- Zn2OS [#122]: DFT-PBEsol elastic stiffness c33 136.8 GPa, elastic stiffness c44 57.93 GPa, ν_VRH 0.345, longitudinal sound velocity vl (polycrystalline) 5.615 km/s, isotropic aggregate VS 2.731 km/s, elastic-constant Debye temperature TD 370.0 K
- Nb4C2SnS [#187]: HSE12+SOC theoretical bandgap 0.00 eV
- zinc-blende magnesium selenide, ε_biax = +2.4% in the (111) plane, all other strains zero: DD-r2SCANH theoretical minimum direct energy gap 4.258 eV [lab value: unstrained MgSe (zinc blende, F-43m): band gap 4.05 eV (300 K)]
- RaLi4Sb2 [#166]: SCAN+rVV10 theoretical bandgap 0.80 eV